Formula; System; Method; Remark; Result
P63/mmc Cr2AlC(0001) on P63/m Ca5P3O12F(0001); -; r2SCAN+rVV10 with HSE06 band edges; this method failed a lab check: a barrier's change between two metals on one substrate; "n-type Schottky barrier 3.12 eV; p-type Schottky barrier 4.42 eV"
film of orthorhombic Pd₃B (001) on tetragonal CdZnTe₂ (100) [zincblende (110)]; -; r2SCAN+rVV10 with HSE06 band edges; this method failed a lab check: a barrier's change between two metals on one substrate; "n-type Schottky barrier 0.79 eV; p-type Schottky barrier 0.74 eV"
TiN (001) on a Zr-ended orthorhombic perovskite-type SrZrO₃ (010) substrate; -; r2SCAN+rVV10 with HSE06 band edges; -; n-type Schottky barrier 1.08 eV
Rh₂Ge/ZnSe (001) interface; -; r2SCAN with HSE06 band edges; "this method failed a lab check: a barrier's change between two contacts on one III–V crystal; this method failed a lab check: a barrier's change between two nitrides or other such compounds on Si or Ge"; "n-type Schottky barrier 1.12 eV; p-type Schottky barrier 1.17 eV"
Al₀.₅B₀.₅O₀.₆N₀.₆ gate dielectric on Si; -; r2SCAN with hybrid band edges; "a learned potential made the glass; this method failed its lab check"; "conduction-edge offset (Al₀.₅B₀.₅O₀.₆N₀.₆ relative to Si) 1.905 eV; valence-edge offset (hole barrier) 2.786 eV"
LaZn₄/Ge (111) interface; -; r2SCAN with HSE06 band edges; this method failed its lab check; "n-type Schottky barrier 0.50 eV; p-type Schottky barrier 0.16 eV"
NiSi(212)/Si(001) interface with interstitial Cl; at a coverage of 1.69 × 10¹⁴ atoms cm⁻²; HSE06; "another sort of site lies lower; an idealized interface; the same calculation in r2SCAN failed its lab check"; "electron Schottky barrier height 0.50 eV; Schottky barrier height to p-type material, φBp 0.65 eV"
OsB₂/4H-SiC (0001̄) interface; -; r2SCAN with HSE06 band edges; this method failed its lab check; "n-type Schottky barrier 1.27 eV; p-type Schottky barrier 1.87 eV"
CoSi₂/AlSb (001) interface; -; r2SCAN with HSE06 band edges; "this method failed a lab check: a barrier's change between two contacts on one III–V crystal; this method failed a lab check: a barrier's change between two nitrides or other such compounds on Si or Ge"; "n-type Schottky barrier 1.02 eV; p-type Schottky barrier 0.55 eV"
film of tetragonal FePt (101) on rhombohedral MgB₉N (0001); -; r2SCAN+rVV10 with HSE06 band edges; this method failed a lab check: a barrier's change between two metals on one substrate; "n-type Schottky barrier 1.46 eV; p-type Schottky barrier 0.89 eV"
Zr₂Ag/c-BN (001) interface; -; r2SCAN with HSE06 band edges; this method failed its lab check; "n-type Schottky barrier 2.91 eV; p-type Schottky barrier 2.87 eV"
La/6H-SiC (0001) interface; -; r2SCAN with HSE06 band edges; this method failed its lab check; "n-type Schottky barrier 0.94 eV; p-type Schottky barrier 1.97 eV"